When Ti2MoAu (space group P4/mmm) is calculated with DFT-r2SCAN, the shear modulus is 46 GPa and the Young's modulus is 127 GPa.

When InGeSe3 (space group P-31m) is calculated with G0W0 from r²SCAN (with r²SCAN's spin-orbit coupling added), the theoretical least direct gap by G0W0 with spin-orbit coupling is 1.87 eV and the theoretical excess of the least direct gap over the band gap by G0W0 with spin-orbit coupling is 0.30 eV.